First-principles data

According to r2SCAN shifted to the HSE06 gap, Pb₂BO₃Br [P321, #150] has an onset of direct absorption at 1 per μm of 4.40 eV, a computed onset above band gap of 0.12 eV, an onset of direct absorption at 10 per μm of 4.67 eV, a direct absorption at 589 nm of 0.00 per μm and an efficiency of an ideal solar cell 0.5 μm thick by direct absorption of 0.0 %.
At the r2SCAN+rVV10 shifted to the HSE06 gap level, Co(C₂H₈N₂)(C₂O₄) [P1̄, #2] shows an onset of direct absorption at 1 per μm of 4.06 eV, a computed onset above band gap of 0.33 eV, an onset of direct absorption at 10 per μm of 4.30 eV, a direct absorption at 589 nm of 0.00 per μm and an efficiency of an ideal solar cell 0.5 μm thick by direct absorption of 0.0 %.
At the r2SCAN+rVV10 shifted to the HSE06 gap level, InK₂RbCl₆ [R3, #146] shows an onset of direct absorption at 1 per μm of 5.49 eV, a computed onset above band gap of 0.16 eV, an onset of direct absorption at 10 per μm of 5.71 eV, a direct absorption at 589 nm of 0.00 per μm and an efficiency of an ideal solar cell 0.5 μm thick by direct absorption of 0.0 %.
At the r2SCAN+rVV10 shifted to the HSE06 gap level, Cd₂KCs₂Br₇ [I4/mmm, #139] shows an onset of direct absorption at 1 per μm of 3.17 eV, a computed onset above band gap of 0.47 eV, an onset of direct absorption at 10 per μm of 4.93 eV, a direct absorption at 589 nm of 0.00 per μm and an efficiency of an ideal solar cell 0.5 μm thick by direct absorption of 2.4 %.
According to r2SCAN+U shifted to the HSE06 gap, HfCrNaO₄ [Imma, #74] has an onset of direct absorption at 1 per μm of 4.87 eV, a computed onset above band gap of 0.28 eV, an onset of direct absorption at 10 per μm of 5.22 eV, a direct absorption at 589 nm of 0.00 per μm and an efficiency of an ideal solar cell 0.5 μm thick by direct absorption of 0.0 %.
According to r2SCAN+rVV10 shifted to the HSE06 gap, C₇H₉ClO₃ [P2₁, #4] has an onset of direct absorption at 1 per μm of 4.42 eV, a computed onset above band gap of 0.03 eV, an onset of direct absorption at 10 per μm of 4.82 eV, a direct absorption at 589 nm of 0.00 per μm and an efficiency of an ideal solar cell 0.5 μm thick by direct absorption of 0.0 %.
At the r2SCAN shifted to the HSE06 gap level, TlH2Cl3 [C2/c] shows an onset of direct absorption at 1 per μm of 5.65 eV, a computed onset above band gap of 0.24 eV, an onset of direct absorption at 10 per μm of 5.77 eV, a direct absorption at 589 nm of 0.00 per μm and an efficiency of an ideal solar cell 0.5 μm thick by direct absorption of 0.0 %.
At the r2SCAN+U+rVV10 shifted to the HSE06 gap level, FeRb₂I₄ [P2₁, #4] shows an onset of direct absorption at 1 per μm of 3.37 eV, a computed onset above band gap of 0.07 eV, an onset of direct absorption at 10 per μm of 4.03 eV, a direct absorption at 589 nm of 0.00 per μm and an efficiency of an ideal solar cell 0.5 μm thick by direct absorption of 1.6 %.
At the r2SCAN+U shifted to the HSE06 gap level, MnAgF₄ [I4₁md, #109] shows an onset of direct absorption at 1 per μm of 2.77 eV, a computed onset above band gap of 0.08 eV, an onset of direct absorption at 10 per μm of 2.84 eV, a direct absorption at 589 nm of 0.00 per μm and an efficiency of an ideal solar cell 0.5 μm thick by direct absorption of 7.3 %.
At the r2SCAN+rVV10 shifted to the HSE06 gap level, C10H12CdN4O4 [P-1] shows an onset of direct absorption at 1 per μm of 5.00 eV, a computed onset above band gap of 0.06 eV, an onset of direct absorption at 10 per μm of 5.52 eV, a direct absorption at 589 nm of 0.00 per μm and an efficiency of an ideal solar cell 0.5 μm thick by direct absorption of 0.0 %.
According to r2SCAN shifted to the HSE06 gap, LiSb₄F₁₃ [I4̄, #82] has an onset of direct absorption at 1 per μm of 6.23 eV, a computed onset above band gap of 0.16 eV, an onset of direct absorption at 10 per μm of 6.44 eV, a direct absorption at 589 nm of 0.00 per μm and an efficiency of an ideal solar cell 0.5 μm thick by direct absorption of 0.0 %.
At the r2SCAN shifted to the HSE06 gap level, LiInC₂O₆ [R3̄, #148] shows an onset of direct absorption at 1 per μm of 6.24 eV, a computed onset above band gap of 0.83 eV, an onset of direct absorption at 10 per μm of 6.53 eV, a direct absorption at 589 nm of 0.00 per μm and an efficiency of an ideal solar cell 0.5 μm thick by direct absorption of 0.0 %.
At the r2SCAN shifted to the HSE06 gap level, K₂MgWO₁₀P₂ [P4₁2₁2, #92] shows an onset of direct absorption at 1 per μm of 4.95 eV, a computed onset above band gap of 0.00 eV, an onset of direct absorption at 10 per μm of 5.32 eV, a direct absorption at 589 nm of 0.00 per μm and an efficiency of an ideal solar cell 0.5 μm thick by direct absorption of 0.0 %.
At the r2SCAN shifted to the HSE06 gap level, Sn₄Am₃BiO₁₄ [R3̄m, #166] shows an onset of direct absorption at 1 per μm of 3.12 eV, a computed onset above band gap of 0.14 eV, an onset of direct absorption at 10 per μm of 3.25 eV, a direct absorption at 589 nm of 0.00 per μm and an efficiency of an ideal solar cell 0.5 μm thick by direct absorption of 3.1 %.
According to r2SCAN shifted to the HSE06 gap, PaGdO₄ [R3̄m, #166] has an onset of direct absorption at 1 per μm of 5.04 eV, a computed onset above band gap of 0.05 eV, an onset of direct absorption at 10 per μm of 5.52 eV, a direct absorption at 589 nm of 0.00 per μm and an efficiency of an ideal solar cell 0.5 μm thick by direct absorption of 0.0 %.
According to r2SCAN shifted to the HSE06 gap, YPO₄ [P2₁/c, #14] has an onset of direct absorption at 1 per μm of 7.83 eV, a computed onset above band gap of 0.21 eV, an onset of direct absorption at 10 per μm of 8.15 eV, a direct absorption at 589 nm of 0.00 per μm and an efficiency of an ideal solar cell 0.5 μm thick by direct absorption of 0.0 %.
At the r2SCAN shifted to the HSE06 gap level, CsBa2NpO5 [Immm] shows an onset of direct absorption at 1 per μm of 3.62 eV, a computed onset above band gap of 0.60 eV, an onset of direct absorption at 10 per μm of 5.36 eV, a direct absorption at 589 nm of 0.00 per μm and an efficiency of an ideal solar cell 0.5 μm thick by direct absorption of 1.0 %.
According to r2SCAN shifted to the HSE06 gap, GaEuTeO₆ [P3̄1c, #163] has an onset of direct absorption at 1 per μm of 3.32 eV, a computed onset above band gap of 0.04 eV, an onset of direct absorption at 10 per μm of 3.43 eV, a direct absorption at 589 nm of 0.00 per μm and an efficiency of an ideal solar cell 0.5 μm thick by direct absorption of 2.1 %.
At the r2SCAN+rVV10 shifted to the HSE06 gap level, C₂H₁₄N₂Nd₂O₁₆S₄ [P2₁/c, #14] (remark: 4f levels left out) shows an onset of direct absorption at 1 per μm of 6.45 eV, a computed onset above band gap of 0.05 eV, an onset of direct absorption at 10 per μm of 6.97 eV, a direct absorption at 589 nm of 0.00 per μm and an efficiency of an ideal solar cell 0.5 μm thick by direct absorption of 0.0 %.
According to r2SCAN shifted to the HSE06 gap, RaPbF6 [R-3] has an onset of direct absorption at 1 per μm of 5.54 eV, a computed onset above band gap of 0.17 eV, an onset of direct absorption at 10 per μm of 5.99 eV, a direct absorption at 589 nm of 0.00 per μm and an efficiency of an ideal solar cell 0.5 μm thick by direct absorption of 0.0 %.
According to r2SCAN+rVV10 shifted to the HSE06 gap, RbKPaCl6 [P-31c] has an onset of direct absorption at 1 per μm of 4.94 eV, a computed onset above band gap of 1.45 eV, an onset of direct absorption at 10 per μm of 5.03 eV, a direct absorption at 589 nm of 0.00 per μm and an efficiency of an ideal solar cell 0.5 μm thick by direct absorption of 0.1 %.
At the r2SCAN shifted to the HSE06 gap level, Ca₂NF [R3̄m, #166] shows an onset of direct absorption at 1 per μm of 3.12 eV, a computed onset above band gap of 0.03 eV, an onset of direct absorption at 10 per μm of 3.61 eV, a direct absorption at 589 nm of 0.00 per μm and an efficiency of an ideal solar cell 0.5 μm thick by direct absorption of 3.2 %.
According to r2SCAN+rVV10 shifted to the HSE06 gap, C₁₉H₁₅N₃OS [P2₁, #4] has an onset of direct absorption at 1 per μm of 3.42 eV, a computed onset above band gap of 0.04 eV, an onset of direct absorption at 10 per μm of 3.46 eV, a direct absorption at 589 nm of 0.00 per μm and an efficiency of an ideal solar cell 0.5 μm thick by direct absorption of 1.6 %.
According to r2SCAN shifted to the HSE06 gap, Cs₃AcAs₂O₈ [P3̄m1, #164] has an onset of direct absorption at 1 per μm of 6.69 eV, a computed onset above band gap of 1.06 eV, an onset of direct absorption at 10 per μm of 7.01 eV, a direct absorption at 589 nm of 0.00 per μm and an efficiency of an ideal solar cell 0.5 μm thick by direct absorption of 0.0 %.
At the r2SCAN shifted to the HSE06 gap level, Ta₂HgRa₃O₉ [P3̄m1, #164] shows an onset of direct absorption at 1 per μm of 4.99 eV, a computed onset above band gap of 0.30 eV, an onset of direct absorption at 10 per μm of 5.04 eV, a direct absorption at 589 nm of 0.00 per μm and an efficiency of an ideal solar cell 0.5 μm thick by direct absorption of 0.0 %.
At the r2SCAN shifted to the HSE06 gap level, BaNd2Mo4O16 [C2/c] (remark: 4f levels left out) shows an onset of direct absorption at 1 per μm of 4.96 eV, a computed onset above band gap of 0.11 eV, an onset of direct absorption at 10 per μm of 5.16 eV, a direct absorption at 589 nm of 0.00 per μm and an efficiency of an ideal solar cell 0.5 μm thick by direct absorption of 0.0 %.
At the r2SCAN+U shifted to the HSE06 gap level, CoMgBaF₆ [C2/c, #15] shows an onset of direct absorption at 1 per μm of 7.91 eV, a computed onset above band gap of 2.76 eV, an onset of direct absorption at 10 per μm of 9.07 eV, a direct absorption at 589 nm of 0.00 per μm and an efficiency of an ideal solar cell 0.5 μm thick by direct absorption of 0.0 %.
According to r2SCAN+U+rVV10 shifted to the HSE06 gap, C₆H₂₀CuMnO₁₆ [P1̄, #2] has an onset of direct absorption at 1 per μm of 4.14 eV, a computed onset above band gap of 0.41 eV, an onset of direct absorption at 10 per μm of 5.70 eV, a direct absorption at 589 nm of 0.00 per μm and an efficiency of an ideal solar cell 0.5 μm thick by direct absorption of 0.1 %.
At the r2SCAN shifted to the HSE06 gap level, VNa₃O₃Se [R3c, #161] shows an onset of direct absorption at 1 per μm of 4.09 eV, a computed onset above band gap of 0.00 eV, an onset of direct absorption at 10 per μm of 4.12 eV, a direct absorption at 589 nm of 0.00 per μm and an efficiency of an ideal solar cell 0.5 μm thick by direct absorption of 0.0 %.
According to r2SCAN shifted to the HSE06 gap, SnK₂S₆O₂₁ [P3̄, #147] has an onset of direct absorption at 1 per μm of 5.87 eV, a computed onset above band gap of 0.10 eV, an onset of direct absorption at 10 per μm of 7.27 eV, a direct absorption at 589 nm of 0.00 per μm and an efficiency of an ideal solar cell 0.5 μm thick by direct absorption of 0.0 %.
According to r2SCAN shifted to the HSE06 gap, V₂SrBa₂O₈ [R3̄m, #166] has an onset of direct absorption at 1 per μm of 5.56 eV, a computed onset above band gap of 0.18 eV, an onset of direct absorption at 10 per μm of 5.69 eV, a direct absorption at 589 nm of 0.00 per μm and an efficiency of an ideal solar cell 0.5 μm thick by direct absorption of 0.0 %.
At the r2SCAN+rVV10 shifted to the HSE06 gap level, Cs2ZnZrS4 [Fddd] shows an onset of direct absorption at 1 per μm of 4.34 eV, a computed onset above band gap of 0.27 eV, an onset of direct absorption at 10 per μm of 4.44 eV, a direct absorption at 589 nm of 0.00 per μm and an efficiency of an ideal solar cell 0.5 μm thick by direct absorption of 0.0 %.